Calculated properties

tetragonal Mn<sub>3</sub>Ti<sub>2</sub>Y (P4/mmm), fixed YTi<sub>2</sub>Ru<sub>3</sub> cell by r2SCAN (remark: doubtful) -> net spin moment 1.08 μB/atom
orthorhombic Co<sub>5</sub>Ta (Cmmm), fixed TaRh<sub>5</sub> cell by r2SCAN -> net spin moment 1.33 μB/atom